HSE06 (relaxed in HSE06) + transition-state theory with r2SCAN prefactors run on V_O defect in amorphous InGaZnO4 with a low density of 4.75 g/cm³, 168-atom model no. 6 (remark: a learned potential made the glass; not checked against measurements) finished: log10 of the defect diffusivity in cm²/s, charge +2, 100 °C = -24.5, log10 of the defect diffusivity in cm²/s, charge +2, 200 °C = -19.3, log10 of the defect diffusivity in cm²/s, charge +2, 300 °C = -15.9, log10 of the defect diffusivity in cm²/s, charge +2, 400 °C = -13.6